First-principles data

(110) LaMgSi₂ surface (space group I4₁/amd), d_slab = 6.0 Å by DFT-PBEsol -> near-Fermi-level density of states (DOS, window half-width ≈ 0.2 eV) 0.519 states/eV per atom
(11-20) Al₇Ag surface (space group R-3m), d_slab = 5.7 Å by DFT-r2SCAN (remark: doubtful) -> near-Fermi-level density of states (DOS, window half-width ≈ 0.2 eV) 0.416 states/eV per atom
Ni₆PdFe₂, film with its surfaces parallel to the (001) planes, thickness: approx. 7 Å, indexing: ordered cell, substitution: Mn for outermost Ni by DFT-HSE06 (remark: doubtful: the cells may be in different spin or electronic states, so their differences needn't come from the stated change) -> near-Fermi-level density of states (DOS, window half-width ≈ 0.2 eV) 0.267 states/eV per atom, spin polarization P close to the Fermi level -21.18 %, maximum local spin moment 4.228 Bohr magnetons
(100) Sn₂IrRhCa surface (space group P4/nmm), d_slab = 6.6 Å by vdW-DF3-opt1 -> near-Fermi-level density of states (DOS, window half-width ≈ 0.2 eV) 0.517 states/eV per atom
Hf2CrN3 (space group I4/mmm), (001) surface, 19.7 Å film by DFT-HSE06 -> near-Fermi-level density of states (DOS, window half-width ≈ 0.2 eV) 0.179 states/eV per atom, spin polarization P close to the Fermi level 1.29 %, maximum local spin moment 3.058 Bohr magnetons
(10-10) Y₃AsS₂ surface (space group P-3m1), d_slab = 10.2 Å by DFT-PBEsol -> near-Fermi-level density of states (DOS, window half-width ≈ 0.2 eV) 0.530 states/eV per atom
TaSSe (space group R3m) by DFT (LDA) -> near-Fermi-level density of states (DOS, window half-width ≈ 0.2 eV) 0.784 states/eV per atom, average vF 2.643 10⁵ m/s
(110) ZnCoY₂ surface (space group P4/mmm), d_slab = 4.8 Å by DFT-PBEsol (remark: doubtful) -> near-Fermi-level density of states (DOS, window half-width ≈ 0.2 eV) 1.003 states/eV per atom